First-principles data

compound	space group	system	method	C off-site displacement Δr [angstrom]
beta-Si3N4	P63/m	C on N's site, 2c (on the threefold axis) N site, charge +1, C relaxed off the site	DFT (r2SCAN)	0.60